- GaN, B–P defect pair (BGa–PN), +1 charge state, S = 1/2, symmetry close to Cs: DD-PBE0 on HSE06 geometries (remark: this charge is never the stable one) total boron spin population 0.06 electrons, total gallium spin population 0.05 electrons, total nitrogen spin population 0.56 electrons, total phosphorus spin population 0.34 electrons
- zinc-blende BN, vacancy–H defect pair (V_{B}–H_{i}), defect charge 0, total spin 1, approximate point group C3v: DD-PBE0 on HSE06 geometries total boron spin population -0.03 electrons, total hydrogen spin population 0.03 electrons, total nitrogen spin population 2.00 electrons
- low quartz (O2Si), B–K defect pair (B_{Si}–K_{i}), defect charge +1, electron spin 1/2, point symmetry ~C1: r2SCAN on HSE06 geometries total boron spin population 0.00 electrons, total potassium spin population 0.00 electrons, total oxygen spin population 1.01 electrons, total silicon spin population -0.01 electrons
- MgO, B–Ti defect pair (BMg–TiMg), defect charge +2, electron spin 1/2, point symmetry ~C1: DFT-HSE06 total boron spin population 0.00 electrons, total magnesium spin population 0.01 electrons, total oxygen spin population 0.10 electrons, total titanium spin population 0.89 electrons